Pt3Al (Pm-3m), Ti substituting for Pt, 8.33% Ti
functional: MS-PBEl
density of states within about 0.4 eV of the Fermi energy: 0.363 states/eV per atom

2H-TaS₂
functional: r²SCAN+D3(BJ)
a-axis lattice constant: 3.319 angstrom
unit-cell parameter c: 12.10 angstrom
measured: a = 3.34 Å (2H)

PaCl4, (001) film, about 8 Å thick
functional: PBEsol
a-axis lattice constant: 8.290 angstrom
unit cell dimension b: 8.290 angstrom
average distance from each atom to its closest neighbor: 2.628 angstrom
distance between the outermost atomic planes: 6.223 angstrom

IrMgGe (P4/nmm)
functional: TM
density of states within about 0.2 eV of the Fermi energy: 0.411 states/eV per atom

NbTi₂Ge₆, (001)-cut slab, film thickness ca. 14 Å, {0001} surface in the underlying hexagonal setting, Hf substitution at the outermost Ti positions
functional: HSE06
density of states within about 0.2 eV of the Fermi energy: 0.393 states/eV per atom

InCu₁₀La (Pmmm)
functional: r2SCAN
a-axis lattice constant: 4.099 angstrom
unit cell dimension b: 4.960 angstrom
unit-cell parameter c: 8.643 angstrom

ScY₃O₆ (Cmc2₁), neutral Sc vacancy defect (Vac_Sc), calculated in a cell of 40 atoms
functional: PBEsol
theoretical largest gap near EF: 4.046 eV
theoretical HOMO-LUMO energy gap ΔEHL: 0.000 eV

In₂Co₃O₈ (C2/m), neutral Co vacancy defect (Vac_Co) (site 2 of 2), 26-atom cell, chemical potentials of the pure elements
functional: PBEsol
defect formation enthalpy ΔHf: 4.69 eV

HfMo11Ge4 (Cc), far pair
functional: r²SCAN+SOC
remark: doubtful: it includes the strain energy of another functional's geometry
pair interaction energy (negative = attractive): 0.064 eV

Al₄TaHf (F4̄3m), neutral Al-on-Ta antisite (Al_Ta), 24-atom cell, chemical potentials of the pure elements
functional: r²SCAN-L
defect formation enthalpy ΔHf: 1.46 eV

Rb2OsO4 (I-42m), (101) surface, 15.2 Å film
functional: r2SCAN
E_vac − E_VBM: 4.21 eV

AlAgSiO₄ (I4̄), Ga-for-Si substitution (Ga_Si), 1-in-5 replacement
functional: PBEsol
total spin moment per cell: 1 Bohr magnetons
largest local magnetic moment (spin contribution): 0.116 Bohr magnetons

Ru₅MoTaW (Cm)
functional: r2SCAN
theoretical bandgap: 0.00 eV

Rh₆VTi₅(001) surface (Immm), film 12.1 angstroms in thickness
functional: vdW-DF3-opt1
theoretical bandgap: 0.00 eV

Al₄Sc₅La (P4/mmm)
functional: PBEsol
second-order elastic constant C33: 80.49 GPa
second-order elastic constant C44: 68.79 GPa
Hill-averaged Poisson ratio: 0.239
polycrystalline longitudinal sound velocity: 5.598 km/s
vt (polycrystal): 3.278 km/s
θD from elastic constants: 394.1 K

Cu₄Ag₃ (R3)
functional: HSE06
density of states within about 0.4 eV of the Fermi energy: 0.229 states/eV per atom

AlMn₂B₂ MAB phase (Cmmm)
functional: PBEsol+DMFT
largest long-lived d-shell local moment in the paramagnetic state: 0.459 Bohr magnetons
max. d-shell μ_inst: 1.860 Bohr magnetons

Sc5PtNi4 (P4/mmm), (101) surface, 9.3 Å film
functional: HISS
density of states within about 0.2 eV of the Fermi energy: 0.498 states/eV per atom

ordered Hf₀.₃₇₅Ti₀.₆₂₅Si (Pm), Ge-for-Si substitution (Ge_Si) (site 4 of 8), 1-in-16 replacement
functional: r2SCAN
a-axis lattice constant: 6.670 angstrom
unit cell dimension b: 3.692 angstrom
unit-cell parameter c: 10.18 angstrom
average nearest-neighbor distance at the 9-coordinate dopant site: 2.646 angstrom
relative change in volume per atom: 0.470 %

SnNb₃S₆ (P6₃22), Ta-for-Nb substitution (Ta_Nb) (site 2 of 2), 1-in-12 replacement
functional: r²SCAN+SOC
density of states within about 0.4 eV of the Fermi energy: 0.323 states/eV per atom

LaTaO4 (Cmc21), Pd substituting for Ta, 25% Pd
functional: SOGGA
total spin moment per cell: 1 Bohr magnetons

Au₅Ba₄Ge₃ (Cm), neutral Ba vacancy defect (Vac_Ba) (next to 6 Au, 1 Ba and 6 Ge), 36-atom cell, chemical potentials of the pure elements
functional: r²SCAN+rVV10+SOC
remark: doubtful: it includes the strain energy of another functional's geometry
defect formation enthalpy ΔHf: 3.47 eV

Au₂Y₂Si₃ (P2₁/m), neutral Si vacancy defect (Vac_Si) (6-fold site), calculated in a cell of 28 atoms
functional: r2SCAN
mean outward relaxation of the nearest neighbours around the defect: -0.056 angstrom
maximum host-atom displacement Δr_max: 0.150 angstrom

Rh₈ZrSb₂ (Immm)
functional: PBEsol
K0: 203 GPa

Cu3Al4 (R-3m), (11-20) surface, 7.0 Å film
functional: LDA
remark: doubtful: it includes the strain energy of another functional's geometry
specific surface energy: 1.32 J/m^2

Pd₄Zr₃Ge₂Si₂ (C2/m), neutral Pd-on-Ge antisite (Pd_Ge), 33-atom cell, chemical potentials of the pure elements
functional: MACE-MPA-0 (machine-learned potential)
defect formation enthalpy ΔHf: 0.63 eV

wurtzite GaN (P63mc), Hf substituting for Ga, 1 in 18
functional: r2SCAN
a-axis lattice constant: 3.221 angstrom
unit-cell parameter c: 5.238 angstrom
average nearest-neighbor distance at the 4-coordinate dopant site: 2.040 angstrom
relative change in volume per atom: 2.912 %

Pt₂Sn₂S₇Te (Cm), neutral S vacancy defect (Vac_S) (site 3 of 5), calculated in a cell of 24 atoms
functional: r2SCAN
mean outward relaxation of the nearest neighbours around the defect: 0.144 angstrom
maximum host-atom displacement Δr_max: 0.320 angstrom

Cs₃Te₂Se₂ (P1̄)
functional: PBEsol
E_f: -0.78 eV atom⁻¹

CrV₆Ge (Pm3̄), neutral H interstitial (Hᵢ), 32-atom cell, chemical potentials of the pure elements
functional: r²SCAN-L
remark: doubtful: it includes the strain energy of another functional's geometry
defect formation enthalpy ΔHf: -0.19 eV

RuCa₆O₈ (I4/mmm), neutral H interstitial (Hᵢ), calculated in a cell of 30 atoms
functional: BEEF-vdW
total spin moment per cell: 3 Bohr magnetons
largest local magnetic moment (spin contribution): 1.338 Bohr magnetons

ordered Ga₀.₅Al₀.₅Sb (C222), Te-for-Sb substitution (Te_Sb), 16.7% Te-doped
functional: optB88-vdW
density of states within about 0.4 eV of the Fermi energy: 0.378 states/eV per atom